First-principles data

| Crystal | Case | Method | Remark | Transition-state destabilisation relative to the clean surface, both energies referenced to the gas (positive = less stable) [eV] |
|---|---|---|---|---|
| the reaction MoO2Br2* → MoO2Br* + Br* on Si-terminated tetragonal MoSi2(112) precovered with 4.0 N(CH3)2 per nm² | 1.24 nm² cell | optB88-vdW//rev-vdW-DF2 | the same calculation in rev-vdW-DF2 missed its lab check on clean surfaces' barriers; the saddle has no imaginary mode on a rigid slab; the surface itself rearranges | 0.48 |
| MoF₅* → MoF₄* + F* on Si-terminated Mo₃Si(110) with 14.8 F nm⁻² preadsorbed | in-plane cell area 1.35 nm² | r2SCAN+rVV10//rev-vdW-DF2 | the same calculation in rev-vdW-DF2 missed its lab check on clean surfaces' barriers; the layer has a lower arrangement that the search missed; the surface itself rearranges; the layer rearranges into a higher form than its reference, and a lower one may exist; may include a further rebuilding of the surface; only an estimate, as no saddle converged; it binds differently on the clean surface | 3.18 |
| elementary step N₂H₄* + F* ⟶ NH₂NH* + HF* on F-precovered Mo(321) at 10.8 F per nm² | in-plane cell area 1.11 nm² | rev-vdW-DF2 | this method missed its lab check on clean surfaces' barriers; it binds differently on the clean surface | 1.32 |
| *Ir(CH₂CHCH₂)₃ → *Ir(CH₂CHCH₂)₂(CH₂CHCH) + *H on Ir(211) predosed with oxygen to 7.7 atoms nm⁻² | in-plane cell area 1.82 nm² | RPBE//rev-vdW-DF2 | it binds differently on the clean surface | 4.91 |
| reaction Si2Cl6* → 2 SiCl3* on Si-terminated IrSi(011) (axes b < a < c) precovered with 7.6 Si per nm² | in-plane cell area 1.57 nm² | RPBE//rev-vdW-DF2 | only an estimate, as no saddle converged; the clean surface's value is doubtful; it binds differently on the clean surface | 0.32 |
| dissociation of adsorbed CH₃CH₂OH into adsorbed CH₂CH₂OH and H on Rh(111) with 1.9 preadsorbed Cp ligands per nm² | in-plane cell area 1.57 nm² | RPBE//rev-vdW-DF2 | it binds differently on the clean surface; the clean surface's cell may differ in width | 0.33 |
| reaction AlH₃(N(CH₃)₃)* → AlH₃* + N(CH₃)₃* on Ru(0001) precovered with 9.8 O per nm² | in-plane cell area 1.02 nm² | rev-vdW-DF2 | this method missed its lab check on clean surfaces' barriers; the barrier may be too high, as the path starts above the reactants' lowest state | 0.75 |
| elementary step SiH₃N(CH₃)₂* → SiH₂N(CH₃)₂* + H* on the Si termination of TaSi₂(101̄2) at 17.7 nm⁻² Ta precoverage | in-plane cell area 1.53 nm² | rev-vdW-DF2 | this method missed its lab check on clean surfaces' barriers; the layer has a lower arrangement that the search missed; the clean surface's value is doubtful | -1.86 |
| reaction CoCp(CO)2* → CoCp(CO)* + CO* on Si-terminated CoSi2(111) precovered with 8.1 H per nm² | in-plane cell area 1.49 nm² | rev-vdW-DF2 | this method missed its lab check on clean surfaces' barriers; the layer has a lower arrangement that the search missed; it binds differently on the clean surface | -0.28 |
| reaction Sc(acac)3* → Sc(acac)2* + acac* on Al/Sc-terminated Al3Sc(111) precovered with 4.9 CH3 per nm² | 2.03 nm² cell, acac: acetylacetonate | RPBE//rev-vdW-DF2 | DFT didn't follow the whole path; it binds differently on the clean surface | 2.72 |
| CO₂* → CO* + O* on Ni/Si-terminated NiSi(111) with 8.6 CO/nm² preadsorbed | in-plane cell area 1.16 nm² | rev-vdW-DF2 | this method missed its lab check on clean surfaces' barriers | 0.36 |
| reaction Ti(N(CH3)2)2Cl2* → Ti(N(CH3)2)Cl2* + N(CH3)2* on Al-terminated γ-TiAl(110) precovered with 5.8 C2H5 per nm² | in-plane cell area 1.37 nm² | optB88-vdW//rev-vdW-DF2 | the same calculation in rev-vdW-DF2 missed its lab check on clean surfaces' barriers; the surface itself rearranges; the layer rearranges into a higher form than its reference, and a lower one may exist; may include a further rebuilding of the surface; only an estimate, as no saddle converged; it binds differently on the clean surface | 4.16 |
| reaction Co(CH₂CHCH₂)(CO)₃* + H* → Co(CO)₃* + CH₃CHCH₂* on Co/Si-terminated CoSi(100) precovered with 15.4 H per nm² | in-plane cell area 1.56 nm² | rev-vdW-DF2 | this method missed its lab check on clean surfaces' barriers; the clean surface's value is doubtful; the barrier may be too low, as DFT didn't follow the whole path; only an estimate, as no saddle converged; the clean surface's cell may differ in width; further bonds break past the saddle; it binds differently on the clean surface | 1.53 |
| NbSi₂(101̄2) surface reaction Si₃H₈* → SiH₃SiHSiH₃* + H* (Si-terminated slab, 13.7 at./nm² of preadsorbed Si) | in-plane cell area 1.53 nm² | r2SCAN+rVV10//rev-vdW-DF2 | the same calculation in rev-vdW-DF2 missed its lab check on clean surfaces' barriers; the layer has a lower arrangement that the search missed; it binds differently on the clean surface | 1.46 |
| the reaction Al(CH3)3* → Al(CH3)2* + CH3* on Al-terminated RuAl(100) precovered with 14.9 F per nm² | 1.07 nm² cell | rev-vdW-DF2 | this method missed its lab check on clean surfaces' barriers; the surface itself rearranges; it binds differently on the clean surface | 0.28 |
| reaction AlCl* → Al* + Cl* on Al/Rh-terminated RhAl(110) precovered with 5.9 Cl per nm² | in-plane cell area 1.01 nm² | RPBE//rev-vdW-DF2 | only an estimate, as no saddle converged; the top lies below the separated reactants or products | 1.28 |
| Al₃Ta(110) surface reaction TaI₂* → TaI* + I* (Al-terminated slab, 17.2 at./nm² of preadsorbed Al) | in-plane cell area 1.4 nm² | optB88-vdW//rev-vdW-DF2 | the same calculation in rev-vdW-DF2 missed its lab check on clean surfaces' barriers; the top lies below the separated reactants or products | -0.02 |
| reaction TiI* → Ti* + I* on Al-terminated Al₃Ti(110) precovered with 10.7 C per nm² | in-plane cell area 1.4 nm² | RPBE//rev-vdW-DF2 | the layer has a lower arrangement that the search missed; the surface itself rearranges; may include a further rebuilding of the surface | -2.82 |
| the reaction Ni(iPr-amd)2* → Ni(CH3CH(CH2)NC(CH3)NCH(CH3)CH3)(iPr-amd)* + H* on Al/Ni-terminated NiAl(110) precovered with 1.8 CH3CH(CH2)CH3 per nm² | 1.64 nm² cell, iPr-amd: N,N'-diisopropylacetamidinate | optB88-vdW//rev-vdW-DF2 | the same calculation in rev-vdW-DF2 missed its lab check on clean surfaces' barriers; the clean surface was searched harder than the layer; it binds differently on the clean surface | 0.15 |
| reaction NiCl2* + Si* → NiCl* + SiCl* on Ni-terminated δ-Ni2Si(100) (axes b < a < c) precovered with 13.4 Si per nm² | in-plane cell area 1.05 nm² | rev-vdW-DF2 | this method missed its lab check on clean surfaces' barriers; the clean surface's value is doubtful; the barrier may be too low, as DFT didn't follow the whole path | 0.83 |